DFT results

Crystal, Case, Functional, Remark, Bond cleavage energy at 0 K [eV]
gas-phase dissociation ZnEt(NHMe) → Zn(NHMe) + C2H5, -, PBE0-D3(BJ)//ωB97X-D3(BJ), not checked against measurements, 2.84
gas-phase dissociation Mn(MeCp)(CO)2 → Mn(MeCp)(CO) + CO, -, PBE0-D3(BJ)//ωB97X-D3(BJ), not checked against measurements; a ground state's spin is unsure, 1.13
dissociation of gaseous RuI2(CO)2 into RuI2(CO) and CO, -, CCSD(T)//ωB97X-D3(BJ), not checked against measurements, 1.79
CF3CFCH + F dissociation channel of the isolated CF3CF=CHF molecule, "parent molecule: (Z)-1,2,3,3,3-pentafluoropropene", PBE0-D3(BJ)//ωB97X-D3(BJ), not checked against measurements, 5.16